1. luzonite-type InGa₃As₄, point defect V_As⁰, 32-atom cell, from the pure elements: DFT-PBEsol formation energy 2.70 eV
2. rhombohedral Ti₂CO (space group R3̄m, no. 166), (112̄0) surface, 9.0 Å film: DFT-PBE (remark: doubtful: it includes the strain energy of another functional's geometry) surface energy 2.55 J/m²